Calculated properties

When a S–vacancy defect pair (S_{N}–v_{Ga}) in gallium nitride (charge -1, spin 1/2, about C1 symmetry, nucleus: Ga with 4 N at 1.92 to 1.95 Å, 1.94 Å from the atom with the most spin) is calculated with r²SCAN on HSE06 geometries (remark: the isotropic part lacks core polarization; in a test radical the isotropic part was over 25% off the all-electron value), the isotropic hyperfine parameter a(⁶⁹Ga) is -101 MHz and the anisotropic part (A∥ − a_iso)/2 of the ⁶⁹Ga hyperfine interaction is 3.31 MHz.